First-principles data

According to r2SCAN with HSE06 band edges, nitrogen at the oxygen position (N(O)) in Ga5Bi3O12 (space group Ia-3d) (under the most favorable growth conditions for the defect) has a formation energy with Fermi level in mid gap of 2.25 eV.

According to r2SCAN with HSE06 band edges, ruthenium at an interstitial site (Ru(i)) in ZrO2 (zirconium oxide) (space group Pca21) (remark: further charges may be stable) has an emission width at 300 K (hole capture at charge 0) of 0.62 eV.

At the HSE level, carbon at the arsenic position (C(As)) in PtSi3As2 (space group P1) (Wyckoff position 1a (0.94, 0.56, 0.59)) shows a transition level above valence band (0/-1) of 0.00 eV and a transition level below conduction band (0/-1) of 0.76 eV.

According to r2SCAN+rVV10, AuSO4 (gold(II) sulfate) (space group P-1) has an energy above hull of 61 meV/atom, a cohesive energy of 3.93 eV/atom, a density of 5.74 g/cm³ and a formation energy with spin-orbit coupling of -0.882 eV/atom.

At the r2SCAN with HSE06 band edges level, an oxygen-site vacancy (V(O)) in ZnMg3O4 (space group Pm-3m) (3d position, fractional coordinates 0.5, 0, 0) (remark: further charges may be stable) shows a unpaired electrons (charge +2) of 0.00, a unpaired electrons (charge +1) of 1 and a unpaired electrons (charge 0) of 0.00.

At the r2SCAN with HSE06 band edges level, tin at the bismuth position (Sn(Bi)) in YBiP2O8 (space group I-4m2) (remark: further charges may be stable) shows an emission width at 300 K (electron capture at charge 0) of 0.78 eV.

At the r²SCAN level, a (11-20)-oriented beta-germanium(IV) nitride surface (outermost layer a half layer of N, subsurface Ge, from the bulk band edges) shows an ionization energy of 6.39 eV.

According to r2SCAN with HSE06 band edges, hydrogen at an interstitial site (H(i)) in antiperovskite BiMg3N has a transition level above valence band (+1/0) of 1.26 eV and a transition level below conduction band (+1/0) of 0.00 eV.